r2SCAN meta-GGA predicts that triclinic ZnLiI5 in P1 has a V/N of 40 Å³/atom.
r2SCAN+rVV10 gives orthorhombic CaLiSb in Pnma a calculated smallest direct gap of 0.94 eV.
DD-RSH-CAM with spin-orbit coupling gives NaH2S(SeH) in Pmc21 a calculated bandgap of 5.3 eV.
r2SCAN meta-GGA gives orthorhombic TaLaON2 in Pmc2_1 a V/N of 13 Å³/atom.
r2SCAN+rVV10 gives tetragonal PdTlPS4 in I4/mcm a lowest optical phonon frequency of -15 1/cm and a max. Gamma-point phonon frequency (incl. LO/TO splitting) of 586 1/cm.
r2SCAN, from the Fermi surface predicts that Mn4FeNi in P4/mmm has a direction-averaged plasma frequency of 3.66 eV.
r2SCAN meta-GGA gives rhombohedral ReSi2N4 in R3m a V/N of 11 Å³/atom.
DFT (PBEsol) gives rhombohedral Ti3Sc2CN4 in R-3m a logarithmic average phonon frequency ω_log of 44.9 meV, a London magnetic penetration depth of the defect-free crystal of 44 nm, a superconducting coherence length in the clean limit of 1933 nm and a λ⟨ω²⟩ of 972 meV².
r2SCAN+rVV10 gives KHgScSe3 in Cmcm a net spin moment of 0.0 μB/atom.
r2SCAN meta-GGA predicts that Sc2InC in R-3m has an E_f of -0.7 eV atom⁻¹.
r2SCAN+rVV10 gives triclinic Au2BaS8O28 in P-1 a dn_avg/dP of 70.29 10⁻³ per GPa and a max. Brillouin FOM (n⁷p²/ρv) of 626.3 10⁻⁹ m² s/kg.
r2SCAN meta-GGA gives monoclinic Ti4Mg2C3O3 in C2/m a net spin moment of 0.0 μB/atom.
r2SCAN+rVV10 gives hexagonal Cu2Sr in P6/mmm a net spin moment of 0.0 μB/atom.
r2SCAN meta-GGA gives trigonal Ti4La4SrO15 in P3c1 an electronic dielectric permittivity εel (r2SCAN meta-GGA) of 5.41.
DFT (PBE) predicts that rhombohedral PbInIr3S2 in R-3m has a net spin moment of 0.0 μB/atom.
DFT (PBEsol) gives tetragonal Rh2KP2 in I4/mmm an electron-phonon resistivity at 300 K of 20 μΩ·cm.